First-principles data

With HISS, we obtain for a Si vacancy near the interface of SiO2 on the (1-100) face of 4H-SiC (4H-SiC, 1.1 Å in from interface 2, bonding 3 C + 1 O) (remark: one site in one model; the defect moves or rebonds away from this site; includes a wider rearrangement of the stack; its rebonding leaves an atom further out short of a bond; a broken-symmetry spin state; the same calculation in HSE06 missed its lab check) a defect effective U parameter centered on charge state 0 of 0.56 eV and a defect effective U parameter centered on charge state -1 of 0.06 eV.